Task: estimate the HSE06-D3(BJ)//r2SCAN+rVV10 result for the reaction Si-H* + Hf(NEtMe)4 → Si-NEtMe* + HfH(NEtMe)3 (ligand's swap with surface hydrogen) on Si(100) (2×1) surface with two H per dimer, one on each dimer atom (surface cell area 1.18 nm²) (remark: not checked against measurements; crowded by its periodic images).
Answer: energy barrier measured from the adsorbed state 0.95 eV, apparent activation energy (TS relative to the separated reactants) -0.06 eV and activation energy of the reverse reaction starting from the adsorbed products 0.61 eV

Task: estimate the HSE06-D3(BJ)//r2SCAN+rVV10 result for the etch step (*O)3SiCl + HF(g) → (*O)2SiClF + *OH (HF breaking the Si-O back bond) on OH-terminated amorphous SiO2 (4.1 OH nm⁻²) (initial d(Si-O) = 1.61, 1.63, 1.64 Å and d(Si-Cl) = 2.01 Å at the reacting Si, 1.64 Å bond broken, cell area 1.45 nm²) (remark: r2SCAN+rVV10 missed its lab check on barriers; one patch of a glass that a learned potential made; one site of one small amorphous model; the surface is metastable, as it has a lower form).
Answer: activation energy Ea with respect to the adsorbed reactant state 1.43 eV, E(TS) − E(separated reactants) 0.81 eV and reverse barrier height 1.99 eV